Calculated properties

At the r2SCAN+rVV10 level, the P21/c monoclinic phase of ZrO2 with Mg dopants at 3.12% of cation sites and charge-neutralizing O vacancies at 1.56% of sites (in-plane cell vectors of the polar phase's (001) plane scaled by -1% biaxial strain, own orientation of lowest energy, one special quasi-random Zr31MgO63 cell) shows a lattice angle β of 98.3 °, a unit-cell volume per cation site of 34.40 Å3 and a mean in-plane stress (tensile positive) of -5.1 GPa.

At the r2SCAN+rVV10 level, Ti-doped m-Hf0.5Zr0.5O2 (P21/c), 6.25 cat% Ti (in-plane cell vectors of the polar phase's (001) plane scaled by 0% biaxial strain, own orientation of lowest energy, one special quasi-random Hf15Zr15Ti2O64 cell) shows a lattice angle β of 98.6 °, a unit-cell volume per cation site of 34.09 Å3 and a mean in-plane stress (tensile positive) of -0.3 GPa.

According to r2SCAN+rVV10, monoclinic (P21/c) Hf0.5Zr0.5O2 with Si on 3.12% of the cation sites and uncompensated vacancies on 1.56% of the O sites (stress-free, one quasi-random Zr16Hf15SiO63 cell) has a lattice angle β of 99.1 ° and a unit-cell volume per cation site of 34.42 Å3.

At the r2SCAN+rVV10 level, the P21/c monoclinic phase of ZrO2 with Sc dopants on 6.25% of cation sites and Ta co-dopants on 6.25% (fully relaxed Zr28Sc2Ta2O64 supercell, one special quasi-random structure) shows a lattice angle β of 99.2 ° and a unit-cell volume per cation site of 34.72 Å3.

According to r2SCAN+rVV10, Ti-doped m-Hf0.5Zr0.5O2 (P21/c), 6.25 cat% Ti (fully relaxed Hf15Zr15Ti2O64 supercell, one special quasi-random structure) has a lattice angle β of 99.2 ° and a unit-cell volume per cation site of 34.32 Å3.

At the r2SCAN+rVV10 level, ZrO2:Gd,Ga (P21/c monoclinic), Gd on 3.12% and Ga on 3.12% of cation sites, compensating vacancies on 1.56% of O sites (fully relaxed Zr30GdGaO63 supercell, one special quasi-random structure) shows a lattice angle β of 99.1 ° and a unit-cell volume per cation site of 35.17 Å3.

At the r2SCAN+rVV10 level, monoclinic (P21/c) Hf0.5Zr0.5O2 with Mg on 3.12% of the cation sites and compensating vacancies on 1.56% of the O sites (clamped to the polar phase's (001) plane at 0% biaxial strain, in its own lowest orientation, one quasi-random Zr16Hf15MgO63 cell) shows a lattice angle β of 98.7 °, a unit-cell volume per cation site of 34.37 Å3 and a mean in-plane stress (tensile positive) of -0.9 GPa.

At the r2SCAN+rVV10 level, m-ZrO2 (space group P21/c) with uncompensated oxygen vacancies at 6.25% of oxygen sites (no external stress, supercell composition Zr32O60) shows a lattice angle β of 98.9 ° and a unit-cell volume per cation site of 34.84 Å3.